At the LDA level, a neutral Al-site vacancy (VAl) (site 5 of 7) in rhombohedral Al7P5As2 [R3m] (56-atom cell) (remark: doubtful: the moment doesn't fit the electron count, so bands are partly filled on this k-mesh) shows a total magnetic moment per cell of 1.196 μB and a maximum local spin moment of 0.548 μB.